DFT results

Q: What does HSE06 on r2SCAN geometries give for slip along [0001] on the (10-10) plane of GaP (P6₃mc, no. 186) (d = 2.22 Å between the atomic planes on either side of the cut) (remark: not checked against measurements; the cell has little or no gap)?
A: The unstable SFE with out-of-plane relaxation only is 1975 mJ/m².

Q: What does r2SCAN on PBEsol geometries give for Ar on Cu's site at the 1/2⟨110⟩ edge dislocation in Cu (Fm-3m) (Burgers vector 1/2⟨110⟩, line along ⟨112⟩, glide plane (111), one defect per 8.7 Å of line) (remark: this method missed its lab check)?
A: The binding energy to the dislocation (positive = attractive) is 0.87 eV.

Task: estimate the LAK ΔSCF on r2SCAN geometries result for an O atom (neighbours Zn at 2.06 Å (which has 3 O), In at 2.13 Å (5 O), In at 2.15 Å (6 O), In at 2.19 Å (5 O); 3.25 Å from the defect) at interstitial H (charge -1; as H on metal; nearest metals Zn at 1.6 Å, Zn at 1.7 Å, In at 3.3 Å, Zn at 3.4 Å and Zn at 3.4 Å) in amorphous InGaZnO4 of low density (5.24 g/cm³) (remark: not checked against measurements; a learned potential made the glass; usually not the lowest form at this charge; without the cell's charged background, about 0.2 eV higher per unit of positive charge).
Answer: EB(O 1s) − ⟨EB(O 1s, defect-free film)⟩ -0.47 eV

Q: What does B2GP-PLYP-D3(BJ)//ωB97X-D3(BJ) give for the gas-phase dissociation SiCl2(py) → SiCl2 + pyridine (py: pyridine) (remark: not checked against measurements)?
A: The 0 K bond dissociation energy is 1.08 eV.

Task: estimate the r2SCAN+rVV10 result for the reaction Hf(NMe2)4 → C8H23HfN4* + H* (by C-H scission; Hf(NMe2)4 = tetrakis(dimethylamido)hafnium) at a full inhibitor layer of aniline (bound by aniline → aniline*; 1.8 per nm²), less one molecule per cell, on clean platinum (111) surface (1.67 nm² supercell) (remark: not checked against measurements).
Answer: ETS relative to the separated reactants -1.73 eV, activation barrier from the adsorbed state 1.00 eV, shift of the transition-state energy by the inhibitor, inhibited less uninhibited surface, each at its best site 1.80 eV and reaction energy with the products still adsorbed, referenced to the separated reactants -2.27 eV

Task: estimate the ωB97M-V//ωB97X-D3(BJ) result for the gas-phase dissociative electron attachment e⁻ + P(tBu)Cl2 → PCl2 + tBu⁻ (remark: not checked against measurements).
Answer: minimum energy thermochemically required for the reaction at 0 K 2.93 eV

Task: estimate the r²SCAN result for a Ga atom (with a share of the trapped electrons; neighbours O at 1.84, 1.96 and 2.04 Å; nearest metal In at 2.66 Å; 1.62 Å from the defect) at an O vacancy holding one H (charge -1; as H on metal; the missing O was bonded to 3 In and 1 Zn; nearest metals Ga at 1.6 Å, In at 1.7 Å, In at 2.4 Å, Zn at 3.0 Å and In at 3.6 Å) in a-In–Ga–Zn–O with cation ratio In:Ga:Zn = 2:1:1 (remark: such values missed their lab check; a learned potential made the glass; metals trap two of the electrons, and in HSE06 such forms are almost never as stable as charge +1).
Answer: NQCC C_Q for Ga-71 -25.3 MHz and asymmetry parameter η of the electric field gradient tensor 0.78

Q: What does transition-state theory on ωB97M-V//r2SCAN+rVV10 give for the reaction O-H* + O-MoO2Cl* → (O)2MoO2* + HCl (later ligand exchange; following O-H* + MoO2Cl2 → O-MoO2Cl* + HCl; the grafted Mo is bonded to two O of the surface) on hydroxylated m-HfO₂(-111) (2.3 terminal OH nm⁻², 2.3 bridging OH nm⁻²) (1.31 nm² surface cell) (remark: r2SCAN+rVV10 missed its lab check on barriers; a higher saddle may lie on the way; a lower path may exist; the saddle may be that of another motion)?
A: The base-10 logarithm of the barrier-crossing rate constant in s⁻¹ at 100 °C is -28.5, the base-10 logarithm of the barrier-crossing rate constant in s⁻¹ at 200 °C is -19.5, the base-10 logarithm of the barrier-crossing rate constant in s⁻¹ at 300 °C is -13.6 and the base-10 logarithm of the barrier-crossing rate constant in s⁻¹ at 400 °C is -9.5.